Simulation summary

GaBP<sub>2</sub> (space group R3m, No. 160) / GGA-PBEsol / lowest optical phonon frequency at Γ (imaginary shown as negative) 121.1 cm-1
TaVMo2Se8 (space group P-6m2) / r²SCAN / magnetic moment 0.08 μB per atom